orthorhombic Li8O2Br3Cl (space group Amm2) was studied in DFT-LDA, where its E_mix (ref. Li4OBr2 and Li4OCl2, both I4/mmm) equals 3.678 meV atom⁻¹.